NiAs on 6H-SiC(000-1) was studied in r2SCAN with HSE06 band edges (remark: this method failed its lab check), where its barrier height Φ_Bn equals 1.14 eV and its barrier height Φ_Bp equals 1.77 eV.
a film of Pd on 4H-SiC(0001) was studied in r2SCAN with HSE06 band edges (remark: this method failed its lab check), where its barrier height Φ_Bn equals 1.56 eV and its barrier height Φ_Bp equals 1.58 eV. In experiments on Pd on SiC (4H), the Schottky barrier for electrons is 1.18 eV (film, (0001) face, n-type, as deposited, non-ideal diode (ideality factor 1.35), C-V).